DFT results

r2SCAN meta-GGA gives an O atom (bonded to 2 In and 1 Ga; 3.05 Å from the defect) at interstitial H (charge +1; as a hydroxyl; nearest metals In at 2.6 Å, In at 2.7 Å, In at 2.8 Å, Ga at 2.8 Å and Zn at 2.9 Å) in InGaZnO4 quenched into the amorphous state at 270 K ps⁻¹ (remark: not checked against measurements; a learned potential made the glass; includes a lasting rearrangement of the glass; without the cell's charged background, about 0.2 eV higher per unit of positive charge; with the core hole its sign may differ) an initial-state O 1s core-level shift (CLS) from the mean O binding energy in the defect-free film of -0.38 eV and an initial-state ΔBE(O 1s) vs. the same atom without the defect of 0.07 eV.